Calculations on Cu at the fcc Ir Σ9 (221)[1-10] symmetric tilt GB (A = 0.89 nm² per solute) with DFT (PBEsol) (remark: only its sign in r2SCAN was checked against measurements) yield a free-surface minus interface segregation energy per solute atom (Rice-Wang, negative = embrittling), with the solute at its as-cleaved surface site of -0.26 eV.
Calculations on AlH(CH3)2 on Al/Ni-terminated NiAl(110) with optB88-vdW//rev-vdW-DF2 (remark: the same calculation in rev-vdW-DF2 missed its lab check) yield a binding energy to the surface (negative if bound) of -1.72 eV and an E_form (ref. Al(s), CH4(g), H2(g)) of -0.11 eV.